indium zinc oxide (amorphous, 1 In per 1 Zn), O atom (bonded to 2 In and 1 Zn at 1.92 to 2.14 Å), defect-free, quenched sample 1 by LAK on r2SCAN geometries (remark: such values missed their lab check; a learned potential made the glass) → quadrupole coupling C_Q of ¹⁷O 4.12 MHz
Si0.5Ge0.5(100)-(2×1) with its dimer atoms each bearing one H, etch step (*Ge)Ge(OH)3 + H2O(g) + H2O(g) → *GeH + Ge(OH)4(g) + H2O(g) (H2O breaking the last Ge-Ge back bond, with a second H2O as the proton's relay; once the site has reacted with 2 H2O), 1.22 nm² cell by transition-state theory on ωB97M-V//r2SCAN+rVV10 (remark: r2SCAN+rVV10 missed its lab check on barriers; a higher saddle may lie on the way; a lower path may exist; one random arrangement of the alloy) → log10 of the rate constant of crossing the barrier in s⁻¹ (from the adsorbed state, 25 °C) -21.1, log10 of the rate constant of crossing the barrier in s⁻¹ (from the adsorbed state, 250 °C) -7.1, log10 of the rate constant of crossing the barrier in s⁻¹ (from the adsorbed state, 600 °C) 0.3
amorphous In-Ga-Zn-O (In:Ga:Zn = 3:1:2), O atom (bonded to 2 In and 1 Ga at 1.84 to 2.10 Å), defect-free, quenched sample 4 by LAK on r2SCAN geometries (remark: such values missed their lab check; a learned potential made the glass) → quadrupole coupling C_Q of ¹⁷O 4.55 MHz
the gas-phase addition MoOF4 + SiH4 → Mo(SiH3)(OH)F4 by ωB97M-V//ωB97X-D3(BJ) → Eckart tunneling factor at the highest transition state (100 °C) 5.4, Eckart tunneling factor at the highest transition state (200 °C) 2.5, Eckart tunneling factor at the highest transition state (300 °C) 1.8, Eckart tunneling factor at the highest transition state (400 °C) 1.5
4H-CSi, O_{C}-F_{i} associate, in its lowest form at each charge by hybrid DFT (HSE06) (remark: not checked against measurements) → relaxation volume (charge 0) 10.7 Å³, slope of the formation energy with tensile biaxial strain in the (001) plane (charge 0) -232 meV/%, slope of the formation energy with tensile strain under uniaxial stress along [100] (charge 0, minimum over orientations) -129 meV/%, slope of the formation energy with tensile strain under uniaxial stress along [100] (charge 0, maximum over orientations) -17 meV/%
one indium atom incorporated at the ruthenium lattice site 2.2 Å below the ruthenium/silicon-terminated (110) surface of RuSi with the CsCl-type structure by BEEF-vdW on rescaled rev-vdW-DF2 geometries (remark: the same calculation in rev-vdW-DF2 missed its lab check on pure metals) → substitution energy (In taken from gaseous InH3 minus 3/2 H2, Ru returned to solid Ru) 1.57 eV, segregation energy (from the like site 4.2 Å deep, negative if this site is favored) -0.93 eV
H2 adsorbed on the Si-terminated CoSi2(111) surface precovered with 16.1 Si atoms/nm², 1.12 nm² cell by rev-vdW-DF2 → net Bader charge on the adsorbate -0.01 e, work function change on adsorption -0.01 eV, highest harmonic wavenumber of the adsorbate 4274 cm-1
hydroxyl-terminated bixbyite In2O3(111) with 3.4 bridging OH groups per square nanometer, surface In atom (bonded to 5 O, and to N of the adsorbate; 1.2 Å below the adsorbate-free surface's top heavy atom) beside the adsorbed product of the step OH* + aniline → NHPh* + H2O, coverage 0.56 per nm² by HSE06 ΔSCF on r2SCAN+rVV10 geometries (remark: its calibration, in a metal, may not carry over; the product may have lower forms) → core-level In 3d5/2 binding energy (from the vacuum level of the adsorbate-free surface, calibrated to one measured line) 448.38 eV
gas-phase dissociation AcOMe → CH3OCO + CH3, parent molecule: methyl acetate by ωB97M-V//ωB97X-D3(BJ) (remark: not checked against measurements) → bond dissociation energy at 0 K 4.07 eV
the reaction SiHCH3* → CH3* + SiH* on CoSi(100) by non-spin-polarized r2SCAN+rVV10//rev-vdW-DF2 in VASP (remark: the same calculation in rev-vdW-DF2 missed its lab check; these minima needn't be the lowest) → forward barrier from the local minimum just before the transition state 0.556 eV, reverse barrier from the local minimum just after the transition state 0.117 eV
AlN2Ti (space group I4_1/amd, No. 141), interstitial oxygen (O_{i}) diffusion, at rest O takes a site of N and pushes that atom out, at the highest saddle for diffusion within the (001) plane, O next to 1 Al and 2 Ti and 2 N, host N displaced off the lattice sites by DFT (r2SCAN) → shortest O-Al distance 1.71 Å, shortest O-Ti distance 1.87 Å, shortest O-N distance 2.07 Å, distance of O from the nearest ideal N site (a vacated one) 1.25 Å, length of O's hop 1.50 Å
substrate-free cubic CeO2 film (Fm-3m fluorite phase, (100) orientation, 6 cation layers), with 1 H2O taken up on each face per 29 Å² cell by one-shot HSE06 on r2SCAN+rVV10 orbitals and geometries (remark: not checked against measurements; sensitive to the arrangement of H) → change in ionisation energy from the bare film (from the bulk band edge, mean of both faces) -0.88 eV